Simulation summary

compound  symmetry  case  functional  remark  shortest interatomic distance [Å]
AgCdInSe3  No. 8  -  HSE06 hybrid DFT  -  2.551
K2RuBr6  No. 12  -  HSE06 hybrid DFT  -  2.459
Sr3In4Ga2  No. 12  -  r2SCAN meta-GGA  -  2.739
ordered InCl0.6I0.4  No. 12  -  HSE06 hybrid DFT  -  3.011
V3Se4  No. 12  -  GGA-PBEsol  not the ground state  2.410
Bi2Ge2O7  No. 12  -  HSE06 hybrid DFT  -  1.741
Ta4WC5  No. 12  -  r2SCAN meta-GGA  -  2.176
K2OsBr6  C2/m  -  HSE06 hybrid DFT  -  2.464
Y4RhNi  No. 15  -  r2SCAN meta-GGA  -  2.723
CuAl11  C2/m  -  r2SCAN meta-GGA  -  2.701
ordered Al0.8Ga0.2P0.6As0.4  No. 8  -  HSE06 hybrid DFT  -  2.372
BaAgCrTe3  No. 11  -  GGA-PBEsol  -  2.682
Rb2P2MnS6  No. 14  -  HSE06 hybrid DFT  -  2.015
In3P2As  No. 9  -  r2SCAN meta-GGA  -  2.556
Cu2HfS3  C2/m  -  r2SCAN meta-GGA  -  2.221
double perovskite In2MnNiO6  -  -  HSE06 hybrid DFT  -  1.877
Cs2AuCdO  No. 11  -  r2SCAN meta-GGA  -  2.100
Ti5MoC6  C2/m  -  r2SCAN meta-GGA  -  2.155
Y3Ge2Si2  C2/m  -  r2SCAN meta-GGA  -  2.395
LaSbP2(010)  No. 8  11.9 Å film  r2SCAN meta-GGA  doubtful: the cells may differ in a second way, such as a distortion that only some of them made, so their differences needn't come from the stated change  2.387
In3Al2P5  C2  -  r2SCAN meta-GGA  -  2.364
Sr2CuP2O8  C2/m  -  HSE06 hybrid DFT  not the ground state  1.514
AcCN2F  No. 11  -  r2SCAN meta-GGA  -  1.227
SnTaO3  No. 5  -  r2SCAN meta-GGA  -  1.924
Ba2HgAsSb  No. 11  -  r2SCAN meta-GGA  -  2.570
K2Li2ThS4  No. 12  -  HSE06 hybrid DFT  -  2.441
Ag2Cu3F8  No. 12  -  r2SCAN meta-GGA  -  1.893
Sr2PtZn  No. 11  -  r2SCAN meta-GGA  -  2.569
Ga3Al2N2P3  No. 8  -  HSE06 hybrid DFT  -  1.900
NbWMo2C2  No. 4  -  r2SCAN meta-GGA  -  2.078
AgGa2Al3  No. 12  -  r2SCAN meta-GGA  -  2.814
Y3Ru2Ge4  C2/m  -  r2SCAN meta-GGA  -  2.420